| formula | space group | functional | remark | ΔE_mix vs. P4/mbm Mn2FeB2 and P4/mbm W2FeB2 [meV per atom] |
|---|---|---|---|---|
| Mn3WFe2B4 | Amm2 | r2SCAN | doubtful: it includes the strain energy of another functional's geometry | -9.704 |